We ran r²SCAN on an O atom (bonded to 1 In, 1 Ga and 1 Zn; 2.67 Å from the defect) at interstitial H (charge -1; as H on metal; nearest metals Zn at 1.6 Å, Zn at 1.7 Å, In at 3.3 Å, Zn at 3.4 Å and Zn at 3.4 Å) in amorphous InGaZnO4 of low density (5.24 g/cm³) (remark: such values missed their lab check; a learned potential made the glass; usually not the lowest form at this charge) and found that its electric quadrupole coupling constant C_Q of the O-17 nucleus is 4.78 MHz and its EFG asymmetry parameter η is 0.03.

We ran DD-r2SCAN on the O vacancy neighboring a substitutional S impurity at the O site (VO–SO) in α-quartz SiO2 (total spin moment of 1 μB in the +1 charge state and 0 μB in the 0 charge state, with a metastable structure in the +1 charge state) (remark: one charge is never the lowest (negative U); such values missed their lab check) and found that its photon energy of vertical emission on electron capture at charge +1, if radiative is 6.10 eV, its vertical optical transition energy for electron ionization at q = 0 is 8.41 eV, its photon energy of vertical emission on hole capture at charge 0, if radiative is 2.17 eV and its vertical absorption energy for exciting a valence band electron to the defect at charge +1 is 4.48 eV.